compound	symmetry	functional	result
LiCaAlP₂	P2/m	DFT (r2SCAN)	E_f -1.09 eV/atom
LiRh₃Ga₂	P3̄m1	DFT (r2SCAN)	bulk elastic modulus 181 GPa
RbSrAu₃	Cmcm	DFT (r2SCAN)	V/N 29.2 A^3/atom
Ac2Si2S7	Pc	DFT (r2SCAN)	bulk elastic modulus 44 GPa